Computed values

Task: estimate the r2SCAN result for rhombohedral MgAg3In3 (space group R-3).
Answer: average vacancy-set energy 0.65 eV

Task: estimate the r2SCAN result for hexagonal Zr5Sn3 (space group P6_3/mcm).
Answer: average vacancy-set energy 2.28 eV

Q: What does r2SCAN give for Mn3Fe2Ge3 (space group P63/mcm)?
A: The average vacancy-set energy is 0.79 eV.

Task: estimate the r2SCAN result for trigonal CaZrNi2Si2 (space group P-3m1).
Answer: average vacancy-set energy 1.93 eV

Q: What does r2SCAN give for Fe5Sn (space group P-3m1)?
A: The average vacancy-set energy is 0.68 eV.

Q: What does r2SCAN give for tetragonal HfV2Al4 (space group I4/mmm)?
A: The average vacancy-set energy is 2.39 eV.

Q: What does r2SCAN give for BaGe3 (space group P63/mmc)?
A: The average vacancy-set energy is 0.75 eV.

Task: estimate the r2SCAN result for tetragonal PtCuIn4 (space group P4/mmm).
Answer: average vacancy-set energy 1.15 eV

Task: estimate the PBEsol result for tetragonal CaLa2Bi2 (space group P4/mbm).
Answer: average vacancy-set energy 1.73 eV

Task: estimate the r2SCAN result for rhombohedral Mn12Ge5 (space group R32).
Answer: average vacancy-set energy 0.73 eV

Q: What does PBEsol give for hexagonal Ti5Si3 (space group P6_3/mcm)?
A: The average vacancy-set energy is 2.62 eV.

Q: What does r2SCAN give for hexagonal close-packed Zr?
A: The average vacancy-set energy is 2.31 eV.

Q: What does r2SCAN give for tetragonal YCo2Si2 (space group I4/mmm)?
A: The average vacancy-set energy is 2.40 eV.

Task: estimate the r2SCAN result for tetragonal PrCoGe (space group P4/nmm).
Answer: average vacancy-set energy 1.59 eV

Task: estimate the r2SCAN result for Zr4FeCo (space group I422).
Answer: average vacancy-set energy 2.43 eV

Q: What does r2SCAN give for Fe2NiGa inverse Heusler alloy?
A: The average vacancy-set energy is 0.63 eV.

Q: What does r2SCAN give for tetragonal TiAg3 (space group P4/nmm)?
A: The average vacancy-set energy is 1.15 eV.

Q: What does r2SCAN give for orthorhombic La5Sn2Bi2 (space group Cmce)?
A: The average vacancy-set energy is 1.49 eV.

Task: estimate the PBEsol result for tetragonal V5Si3.
Answer: average vacancy-set energy 2.45 eV

Task: estimate the r2SCAN result for orthorhombic Mg2TiRh3 (space group Cmmm).
Answer: average vacancy-set energy 2.08 eV

Task: estimate the r2SCAN result for Ru3Rh4 (space group I4/mmm).
Answer: average vacancy-set energy 2.10 eV

Task: estimate the r2SCAN result for hexagonal Hf3Nb2Ga3 (space group P6_3/mcm).
Answer: average vacancy-set energy 3.28 eV

Q: What does r2SCAN give for orthorhombic La3CoGe3 (space group Imm2)?
A: The average vacancy-set energy is 1.23 eV.

Q: What does r2SCAN give for CsCl-type CoSi (space group Pm-3m)?
A: The average vacancy-set energy is -0.61 eV.

Task: estimate the r2SCAN result for trigonal Co2GaGe2 (space group P-3m1).
Answer: average vacancy-set energy 0.64 eV

Q: What does r2SCAN+rVV10 give for tetragonal GaSn2Bi (space group I-42d)?
A: The average vacancy-set energy is 1.28 eV.

Task: estimate the r2SCAN result for Ca3Be2Si4 (space group C2/m).
Answer: average vacancy-set energy 1.71 eV

Q: What does r2SCAN give for orthorhombic YFe3Al2 (space group Cmmm)?
A: The average vacancy-set energy is 2.03 eV.

Task: estimate the r2SCAN+rVV10 result for monoclinic Sr3In8Sn3 (space group Cm).
Answer: average vacancy-set energy 0.24 eV

Task: estimate the r2SCAN result for tetragonal MnCuAl2 (space group P4/mmm).
Answer: average vacancy-set energy 0.71 eV

Q: What does r2SCAN give for C49 ZrSi2?
A: The average vacancy-set energy is 1.20 eV.

Task: estimate the r2SCAN result for GdIn3 (space group Pm-3m).
Answer: average vacancy-set energy 0.78 eV